First-principles data

r2SCAN+D3(BJ)-ATM predicts that orthorhombic trifluorophosphine (PF3) (space group Ama2) has an atomic volume of 17.4 Å^3/atom.
HSEsol predicts that 4H-SnS2 (space group P63mc) (-3.6% uniaxial strain along [11-20]) has a calculated smallest valence-to-conduction band gap at the same k-point of 2.292 eV. As measured, unstrained SnS2 (CdI2 type (C6), P-3m1) has a smallest direct gap of 2.88 eV (direct transition, optical absorption).
LDA predicts that orthorhombic AsBInP (space group Pmm2) has an average DOS within approximately ±0.2 eV of the Fermi level of 0.099 states/eV per atom, a G_H of 43.66 GPa, a VRH-averaged elastic modulus E of 113.8 GPa, a ν_H of 0.303, an empirical-model Hv of 6.593 GPa and a longitudinal acoustic velocity (polycrystalline average) of 5.411 km s⁻¹.
PBEsol gives YPd6Sb (space group P4/mmm) a frequency of the lowest Γ-point optical mode (negative values denote imaginary frequencies) of 66.36 cm⁻¹, a 300 K lattice-scattering resistivity in the basal plane of 31.79 micro-ohm cm, a ρ_ph(300 K) along c of 42.25 micro-ohm cm, an electron-phonon mass enhancement parameter λ of 0.298 and an electron mean free path at 300 K of 7.712 nm.